Crystal & Space group & Method & Remark & Density of states N(E) averaged over approximately EF ± 0.4 eV [states/eV per atom] \\
\hline
HgSnAs2 & Pmm2 & r2SCAN meta-GGA & doubtful & 0.101 \\
triclinic C₆H₁₄AgN₄O₁₂ & P1̄ & DFT-LDA & doubtful: the average over energy may be far from the value at the Fermi level itself, and can even change the other way & 0.106 \\